amorphous Ga2O3 (a-Ga2O3), O atom (neighbours Ga at 1.84 Å (which has 4 O), Ga at 1.87 Å (4 O), Ga at 1.94 Å (4 O)), defect-free quenched configuration #7 by LAK ΔSCF on r²SCAN geometries (remark: not checked against measurements; a learned potential made the glass) -> O 1s core-level shift (CLS) from the mean O binding energy in the pristine film 0.81 eV
a-In–Ga–Zn–O with cation ratio In:Ga:Zn = 2:1:3, O atom (of a hydroxyl; neighbours Zn at 2.01 Å (which has 4 O), In at 2.24 Å (4 O); H at 0.977 Å; 0.98 Å from the defect) at interstitial H (charge -1; as a hydroxyl; nearest metals Zn at 2.5 Å, In at 2.7 Å, Zn at 2.7 Å, Zn at 2.8 Å and In at 3.1 Å) by HSE06 ΔSCF on r²SCAN geometries (remark: a learned potential made the glass; metals trap two of the electrons, and in HSE06 such forms are almost never as stable as charge +1; includes a lasting rearrangement of the glass; without the cell's charged background, about 0.2 eV higher per unit of positive charge) -> O 1s core-level shift (CLS) from the mean O binding energy in the pristine film 0.64 eV